{"formula": "Mo5Si3", "sg": "I4/mcm, #140", "case": "point defect Mo_{i}, in an open site, not as a dumbbell, lowest such form found", "xc": "r²SCAN + dilute-defect thermodynamics", "remark": "not checked against measurements", "effective defect formation energy E_f,eff from the local Arrhenius slope of concentration at 300 °C, stoichiometric compound [eV]": 6.16, "Arrhenius formation energy at 300 °C in Mo-rich material (0.2 at.% excess Mo) [eV]": 5.74, "Arrhenius formation energy at 300 °C in Si-rich material (0.2 at.% excess Si) [eV]": 6.80}